Computed values

When a neutral Va_Mo center (site 1 of 2) in Ti2SiMoC4 (P3m1, no. 156) (supercell size: 48 atoms) is calculated with DFT (r2SCAN), the electronic DOS in a window of about ±0.4 eV centered on the Fermi energy is 0.309 states/eV per atom.

When the (11-20) surface of ScInO (R-3m) (10.3 Å film) is calculated with DFT (PBEsol), the electronic DOS in a window of about ±0.2 eV centered on the Fermi energy is 0.316 states/eV per atom.

We ran DFT (PBEsol) on In4NPAs2 (P-42m, no. 111) and found that its electronic DOS in a window of about ±0.4 eV centered on the Fermi energy is 0.172 states/eV per atom.

We ran DFT (r2SCAN) on CuPtCo (I4mm, no. 107) and found that its mean atomic volume is 12.8 A^3/atom.

We ran r2SCAN-L on an Au_Li center in Ta4SrLi3O12 (Im-3, no. 204) (on 1 of 6 sublattice sites) and found that its electronic DOS in a window of about ±0.4 eV centered on the Fermi energy is 0.148 states/eV per atom.

When ordered CaCuP0.5As0.5 (P-6m2, no. 187) is calculated with hybrid DFT (HSE06) (remark: doubtful: it includes the strain energy of another functional's geometry), the enthalpy of formation is -0.94 eV atom⁻¹.

When MgAg3 (P63/mmc) is calculated with BEEF-vdW, the calculated band gap is 0.00 eV.

When a neutral Si vacancy (site 1 of 8) in Zr3Ti4NiSi8 (Pm) (32-atom cell, from the pure elements) is calculated with DFT (LDA) (remark: doubtful: it includes the strain energy of another functional's geometry), the formation enthalpy is 3.27 eV.

We ran SevenNet-0 (machine-learned potential) on a neutral Va_Cr center in Zn2Co2Cr (I4/mmm, no. 139) (25-atom supercell, referenced to the pure elements) and found that its formation enthalpy is 1.82 eV.

When a Lu_Ti center in ilmenite magnesium titanium trioxide (on 1 of 8 sublattice sites) is calculated with DFT (PBEsol), the calculated width of the largest electronic gap close to E_F is 3.349 eV and the calculated energy of the lowest unoccupied state relative to the highest occupied state is 0.000 eV. In the lab, undoped MgTiO3 (geikielite, R-3) shows a band gap of 3.7 eV.

When the (100) surface plane of Al2AuPtCa (P4/nmm, no. 129) (d_slab = 8.6 Å) is calculated with hybrid DFT (HSE06), the calculated band gap is 0.00 eV.

When a neutral Va_In center in InTlRb2O4 (P2/m, no. 10) (supercell size: 32 atoms) is calculated with DFT (r2SCAN), the total magnetic moment per cell is 3 μ_B and the maximum site-projected spin moment is 0.260 μ_B.

We ran hybrid DFT (HSE06) on the (010) surface plane of Cu6Au5Ni (Cmmm, no. 65) (d_slab = 11.7 Å) and found that its work function Φ is 4.68 eV.

When a neutral B interstitial in VMnNi14 (P4/mmm) (32-atom cell) is calculated with r2SCAN+rVV10 (remark: doubtful), the electronic DOS in a window of about ±0.4 eV centered on the Fermi energy is 0.976 states/eV per atom, the DOS spin polarization near E_F is -50.35 %, the total magnetic moment per cell is 18.43 μ_B and the maximum site-projected spin moment is 3.556 μ_B.

When the (110) surface plane of Pb3S2I2 (C2/m, no. 12) (d_slab = 12.3 Å) is calculated with DFT (r2SCAN), the ionization potential (IP) is 5.62 eV.

We ran WC on a neutral Zr_Au center (next to 5 Au and 5 Zr) in Au3PdZr2 (P4mm, no. 99) (supercell size: 24 atoms) and found that its electronic DOS in a window of about ±0.4 eV centered on the Fermi energy is 0.680 states/eV per atom.